Task: estimate the DFT-PBEsol result for the band of the twist of NH2 bonded to Hf and Si (mixed with the rock of NH2 bonded to Hf and Si; the lower in wavenumber of 2 such; 2 modes per cell) at the reacting site after the step N-HfCl3* + N2H4 → N-HfCl2(NHNH2)* + HCl (earlier: HfCl4 binds at N-H and loses Cl as HCl) on β-Si3N4(0001) with 6.0 NH2/nm² and 6.0 NH/nm² (simulation cell of 1.5 nm²) (remark: such values missed their lab check in r2SCAN+rVV10; the product may have lower forms).
Answer: harmonic wavenumber (intensity-weighted mean) 856 cm-1

Q: What does DFT-HSE06 give for a N-for-S substitution in 2H-molybdenum(IV) sulfide in P63/mmc, #194 (2H polytype, at the measured lattice, charge -1, C3v symmetry, local vibrational mode: the highest of 3)?
A: The harmonic wavenumber is 595 cm-1.

Task: estimate the rev-vdW-DF2 result for the band of the Ge-S stretch of SH bonded to Ge (2 modes per cell) at the reacting site before the step S-H* + HfCl4 → S-HfCl3* + HCl on 2×1-reconstructed (100) face of germanium with each row consisting of identically oriented SH–Ge–Ge–H dimers (simulation cell of 1.3 nm²).
Answer: harmonic wavenumber (intensity-weighted mean) 358 cm-1

Q: What does rev-vdW-DF2 give for the band of the bend of SiH bonded to three Si (2 modes per cell) beside the reacting site before the step SnH4(g) → SnH3* + H* (at two bonded surface atoms (bare Si and bare Si)) on Si(110) surface with all other sites capped by H (simulation cell of 1.3 nm²)?
A: The harmonic wavenumber (intensity-weighted mean) is 603 cm-1.

Task: estimate the PBEsol at r2SCAN's lattice result for a C-for-Al substitution in aluminum nitride (charge 0, Cs symmetry, local vibrational mode: the highest of 3).
Answer: harmonic wavenumber 1002 cm-1

Q: What does r2SCAN+rVV10 give for the band of the antisymmetric deformation of CH3 bonded to C (2 modes per cell) at the reacting site after the step O-H* + Hf(MeCp)2Me(OMe) → O-Hf(MeCp)Me(OMe)* + MeCpH on OH-terminated α-cristobalite SiO2(101) with 4.9 single Si-OH groups per nm² (simulation cell of 1.6 nm²) (remark: such values missed their lab check in r2SCAN+rVV10; the product may have lower forms)?
A: The harmonic wavenumber (intensity-weighted mean) is 1484 cm-1 and the harmonic wavenumber with D in place of H is 1059 cm-1.

Task: estimate the r2SCAN+rVV10 result for a gain peak (mostly the antisymmetric stretch of H bonded to B and Mo) in the infrared difference spectrum (after less before, reacting groups only, field normal to the surface, 20 cm-1 line width) of the step BH3 → BH2* + H* on clean (110) surface of molybdenum (simulation cell of 1.1 nm²) (remark: such values missed their lab check in r2SCAN+rVV10; the product may have lower forms).
Answer: harmonic wavenumber 1077 cm-1

Task: estimate the DFT-PBEsol result for the band of the antisymmetric C-H stretch of CH3 bonded to Si (4 modes per cell) at the reacting site before the step O-H* + O-SiMe2(NMe2)* → (O)2SiMe2* + HNMe2 (earlier: SiMe2(NMe2)2 binds at O-H and loses NMe2 as HNMe2) on amorphous InGaZnO4 with 6.9 OH per nm² (1.2 nm² cell) (remark: such values missed their lab check in r2SCAN+rVV10; one small patch, and a learned potential made the glass).
Answer: harmonic wavenumber (intensity-weighted mean) 3029 cm-1